DFT-PBEsol run on L1₂-ordered Pt3Ag, Pd at the Pt position, 1-in-24 replacement finished: N(E) within ~0.4 eV of EF = 0.880 states/eV per atom
r²SCAN+SOC run on TaNb6In [Pm-3], Ag substituting for In, 1 in 4 finished: N(E) within ~0.4 eV of EF = 1.004 states/eV per atom
r²SCAN+SOC run on TiTa5Al2C4 [No. 164] finished: N(E) within ~0.4 eV of EF = 0.232 states/eV per atom
HSE03 run on Heusler TiPd2Al [No. 225], Sc at the Ti position, 1-in-8 replacement finished: N(E) within ~0.4 eV of EF = 0.551 states/eV per atom
DFT-HSE06 run on Ti2N2Se [C2/m] finished: N(E) within ~0.4 eV of EF = 0.074 states/eV per atom
r²SCAN+rVV10 run on Fe15Ni [No. 221] finished: N(E) within ~0.4 eV of EF = 0.641 states/eV per atom, spin polarization near EF = -54.38 %, largest single-site spin moment (m_max) = 2.821 μB
DFT-r2SCAN run on orthorhombic dinickel silicide finished: N(E) within ~0.4 eV of EF = 0.395 states/eV per atom
DFT-PBEsol run on TaTiWMo5 [No. 131] finished: N(E) within ~0.4 eV of EF = 0.639 states/eV per atom, modulus of rigidity (Hill average) = 105.6 GPa, Young's modulus (Voigt–Reuss–Hill average) = 278.6 GPa, elastic modulus C11 = 440.8 GPa, elastic modulus C12 = 161.7 GPa, elastic modulus C13 = 163.5 GPa
DFT-HSE06 run on Ti2Al [No. 139] finished: N(E) within ~0.4 eV of EF = 0.479 states/eV per atom
DFT-HSE06 run on Cr3Si-type Nb3Pt, Ge at the Nb position, 1-in-24 replacement finished: N(E) within ~0.4 eV of EF = 0.710 states/eV per atom
DFT-r2SCAN run on tungsten monoboride (WB) [No. 15], Br at the B position, 1-in-14 replacement finished: N(E) within ~0.4 eV of EF = 0.354 states/eV per atom
HSE03 run on Sc2Ru4GaAl [No. 123] finished: N(E) within ~0.4 eV of EF = 0.778 states/eV per atom